We ran r2SCAN on diffusion of the pair of substitutional S and a vacancy on Si sites along the (103)[010] symmetric tilt grain boundary in C11b MoSi2 (remark: not checked against measurements) and found that its segregation energy from the same defect in bulk MoSi2 (negative if bound) is -1.40 eV.